A Zn atom (neighbours O at 1.88, 1.89, 2.01 and 2.36 Å; nearest metal In at 3.13 Å) in amorphous InGaZnO4 generated with a cooling rate of 3 K/ps (defect-free, quenched sample 3) was studied in r2SCAN ΔSCF (remark: not checked against measurements; a learned potential made the glass), where its Zn 2p chemical shift in binding energy, referenced to the average of all Zn sites in the defect-free film equals 0.16 eV.